When the (010) surface of InGa3AlP5 [Cm] (3.9 Å film) is calculated with r2SCAN+D4, the computed E_g is 2.2 eV.
We ran AM05 on a neutral vacant Fe site in Hf₅Fe₂Au [I4/mcm, tetragonal] (32-atom cell, from the pure elements) (remark: doubtful: it includes the strain energy of another functional's geometry) and found that its E_f is 2.0 eV.
We ran DFT-r2SCAN on ZrFePd4 [F-43m] and found that its magnetization M is 0.5 Bohr magnetons per atom.
We ran DFT-HSE06 on the (10-10) surface of LaAgAl4Ge2 [R-3m] (3.7 Å film) and found that its E_vac − E_F is 4.3 eV.
We ran DFT (LDA) on Co substituting for Ir in Mg4IrZn [I4/mcm] (1 in 8) (remark: doubtful: it includes the strain energy of another functional's geometry) and found that its substitutional energy is 1.4 eV.
When Y2Cu3Zn4Al [P-4m2] is calculated with DFT-PBEsol (remark: doubtful: it relaxed to a cell whose proportions differ from the given one's by over 8%), the average DOS within approximately ±0.4 eV of the Fermi level is 0.511 states/eV per atom.
We ran r2SCAN+SOC on a neutral Nb-on-Ti antisite defect (site 2 of 2) in Ti₂HfNb₂C₅ [R3m, rhombohedral] (40-atom cell, from the pure elements) and found that its E_f is 0.5 eV.
When ordered Al₀.₅Ga₃.₅C₃ [Pm, monoclinic] is calculated with DFT-HSE06 (remark: doubtful: it includes the strain energy of another functional's geometry), the excess enthalpy over a mechanical mixture of R-3m Al₄C₃ and R-3m Ga₄C₃ is 6.079 meV atom⁻¹.